Calculated properties

Cd4Hg3Se2Te5 (space group P1), neutral Cd vacancy (site 4 of 4), 28 atoms per supercell by DFT-LDA -> calculated gap between filled and empty levels 0.000 eV
Zr2Nb2WC5 (space group Cm) by rSCAN -> density of states within about 0.4 eV of the Fermi level 0.294 states/eV per atom